Simulation summary

compound  space group  system  theory  remark  result
layered perovskite Sr2RuO4(100)  -  7.7 Å thin film  HISS+SOC  doubtful: it includes the strain energy of another functional's geometry  surface formation energy 1.10 J m⁻²
LiNiF3  R-3  neutral Ni vacancy (site 2 of 2), 40-atom cell  WC  -  theoretical largest energy gap near the Fermi level 1.104 eV; theoretical E_gap (HOMO-LUMO) 0.000 eV
Ti2Ir3Sn2  R3m  (11-20) surface, 8.8 Å film  BEEF-vdW  doubtful: it includes the strain energy of another functional's geometry  surface formation energy 1.32 J m⁻²
RuNi2Al3  P4/mmm  (101) surface, 11.2 Å film  PET-OMat-S (machine-learned potential)  -  surface formation energy 2.31 J m⁻²
Mg3Zn4S2Se5  No. 160  -  r²SCAN  -  theoretical largest energy gap near the Fermi level 2.130 eV; theoretical E_gap (HOMO-LUMO) 2.130 eV
Pt2GaSi  P21/m  (001) surface, 6.2 Å film  r²SCAN  -  average nearest-neighbour interatomic distance 2.424 Å; geometric slab thickness excluding atomic radii 5.064 Å; min. internuclear distance 2.381 Å
CaNi2Ga2  -  (100) thin film, approx. thickness 8 Å, Sr instead of the outermost Ca  HSE06  -  E_vac − E_F 3.56 eV
Sc4Ir3  R-3m  -  r2SCAN+SOC  -  ΔE_f -1.00 eV per atom
GdF3(010)  No. 62  3.5 Å thin film  PBEsol  -  surface formation energy 0.48 J m⁻²
SnTe2  No. 186  substitutional Bi on the Sn site, 1 of 8 replaced  r2SCAN+D3(BJ)  -  ΔE_sub 0.33 eV
WMn2Si  No. 123  neutral W monovacancy, supercell of 32 atoms  r2SCANh  doubtful: the moment doesn't fit the electron count, so bands are partly filled on this k-mesh  theoretical E_gap (HOMO-LUMO) 0.000 eV; total spin magnetic moment of the cell 6.25 Bohr magnetons; highest spin magnetic moment among all atomic sites 1.732 Bohr magnetons
Zr6NO2  Pnnm  (001) surface, 19.4 Å film  PBEsol  -  D(E) averaged from about 0.2 eV below to about 0.2 eV above E_F 0.623 states/eV per atom